A neutral Te vacancy in BaSrMgTeO6 (space group F-43m) (40-atom cell) was studied in DFT-PBEsol, where its average displacement of first-nearest-neighbor atoms away from the defect site equals 0.035 Å and its maximum displacement of a host atom from its unrelaxed position equals 0.217 Å. Within DFT-PBE, a neutral vacancy on the As sublattice (next to 4 In) in trigonal ordered In₀.₅Ga₀.₅As (space group P3m1) (supercell size: 32 atoms) is found to have an average displacement of first-nearest-neighbor atoms away from the defect site of -0.060 Å and a maximum displacement of a host atom from its unrelaxed position of 0.623 Å. Within DFT-PBEsol, a neutral vacancy on the C sublattice (site 4 of 4) in tetragonal Si₈C₅Ge₃ (space group P4̄) (supercell size: 32 atoms) is found to have an average displacement of first-nearest-neighbor atoms away from the defect site of 0.101 Å and a maximum displacement of a host atom from its unrelaxed position of 0.128 Å. Within DFT-PBE, neutral antisite Ta on the Nb sublattice in monoclinic Hf₂TaNbC₄ (space group P2/m) (supercell size: 32 atoms) is found to have an average displacement of first-nearest-neighbor atoms away from the defect site of -0.011 Å and a maximum displacement of a host atom from its unrelaxed position of 0.011 Å. Within DFT-PBE, a neutral vacancy on the S sublattice (next to 1 Cd and 3 Hg) in trigonal Cd₅HgS₂Se₄ (space group P3m1) (supercell size: 36 atoms) is found to have an average displacement of first-nearest-neighbor atoms away from the defect site of -0.010 Å and a maximum displacement of a host atom from its unrelaxed position of 1.463 Å. Within DFT (LDA), a neutral N vacancy (next to 6 Sc) in Sc3InN4 (space group Pm-3m) (32-atom cell) is found to have an average displacement of first-nearest-neighbor atoms away from the defect site of 0.081 Å and a maximum displacement of a host atom from its unrelaxed position of 0.081 Å. A neutral vacancy on the Pt sublattice in L11 PtCu (supercell size: 32 atoms) was studied in DFT-PBEsol, where its average displacement of first-nearest-neighbor atoms away from the defect site equals -0.049 Å and its maximum displacement of a host atom from its unrelaxed position equals 0.058 Å. Within DFT (LDA), a neutral vacancy on the Se sublattice in jacutingaite (Pt₂HgSe₃) (supercell size: 36 atoms) is found to have an average displacement of first-nearest-neighbor atoms away from the defect site of -0.126 Å and a maximum displacement of a host atom from its unrelaxed position of 0.221 Å. Within DFT-PBE, neutral antisite In on the Sc sublattice (site 1 of 2) in orthorhombic Sc₂In₃Al₃N₈ (space group Cmm2) (supercell size: 32 atoms) is found to have an average displacement of first-nearest-neighbor atoms away from the defect site of 0.067 Å and a maximum displacement of a host atom from its unrelaxed position of 0.073 Å. Within DFT-PBEsol, a neutral vacancy on the W sublattice in hexagonal WN (space group P6₃/mmc) (supercell size: 36 atoms) is found to have an average displacement of first-nearest-neighbor atoms away from the defect site of -0.011 Å and a maximum displacement of a host atom from its unrelaxed position of 0.180 Å. Within DFT-PBEsol, a neutral vacancy on the Os sublattice in tetragonal CsRbOs₄O₁₂ (space group I4̄m2) (supercell size: 36 atoms) is found to have an average displacement of first-nearest-neighbor atoms away from the defect site of 0.164 Å and a maximum displacement of a host atom from its unrelaxed position of 0.489 Å. Neutral antisite Hf on the Sn sublattice (site 2 of 2) in monoclinic HfSn₃O₈ (space group P2/m) (supercell size: 24 atoms) was studied in DFT-PBE, where its average displacement of first-nearest-neighbor atoms away from the defect site equals -0.002 Å and its maximum displacement of a host atom from its unrelaxed position equals 0.016 Å.